Calculated properties

1. β-Si3N4 [P63/m], C on N's site next to Ge on Si's site, charge 0, spin 1/2, on the N site with 3 Si at a mean 1.73 Å, about Cs symmetry, nucleus: N with 3 Si at 1.73 Å, 2.88 Å from the atom with the most spin, mean of 2 alike: DD-PBE0 on HSE06 geometries isotropic ¹⁴N hfcc 2.33 MHz, b(¹⁴N) in A∥ = a + 2b 0.83 MHz, ¹⁴N quadrupole coupling constant e²qQ/h -2.28 MHz, Voronoi atomic spin population ρ 0.012 electrons
2. gallium mononitride, Ga-site vacancy adjacent to Sn on the Ga site, charge -1, spin 1/2, about C1 symmetry, nucleus: N with 4 Ga at 1.94 to 1.96 Å, 2.97 Å from the atom with the most spin, the lower in isotropic coupling's size of 2 such: PBEsol on HSE06 geometries isotropic ¹⁴N hfcc 3.88 MHz, b(¹⁴N) in A∥ = a + 2b 1.98 MHz, ¹⁴N quadrupole coupling constant e²qQ/h 0.08 MHz, Voronoi atomic spin population ρ 0.037 electrons